crystal & symmetry & functional & remark & energy of mixing ΔE_mix (reference states: ScHfP2 and ScZrP2, both in space group R-3m) [meV per atom] \\
\hline
Sc3Hf2ZrP6 & C2/m, no. 12 & r2SCAN+D3(BJ)+SOC & doubtful: it includes the strain energy of another functional's geometry & -0.19 \\